formula; symmetry; case; functional; mean atomic volume [Å^3/atom]
TaNb3Cr8; P-4m2, no. 115; -; DFT-PBEsol; 13.5
Ta3Mo3Sb2; R32, no. 155; -; DFT-HSE06; 17.1
Hg2Zn3S2Te3; Imm2, no. 44; +1% axial strain in the [100] direction; DFT-PBEsol; 26.7
Y2Pd2CdHgGe4; C222, no. 21; -; optPBE-vdW; 20.3
KRbNa2S2; P4mm, no. 99; -; PET-OMAD-S+D3(BJ) (machine-learned potential); 24.7
LiCaCoH6; F-43m, no. 216; (110)-plane biaxial strain: +1%; DFT-r2SCAN; 8.7
CaAl2Ga2O7; P-1, no. 2; -; DFT-r2SCAN; 13.0
TaIr4Al5; P4/mmm, no. 123; -; OFR2; 14.0